Calculated properties

Crystal; System; Theory; Remark; Shortest O–Zr bond [Å]; Largest bond length d(O–Zr) [Å]; Substrate–adsorbate bond distance d(O–Hf) [Å]
bare monoclinic ZrO2(-111); "surface O atom (bonded to 3 Zr, and to Hf of the adsorbate; 0.6 Å below the adsorbate-free surface's top heavy atom) beside the adsorbed product of the step Hf(NEtMe)4 → Hf(NEtMe)3* + NEtMe*, coverage 0.75 per nm²"; r²SCAN+rVV10; the product may have lower forms; 2.27; 2.32; 2.14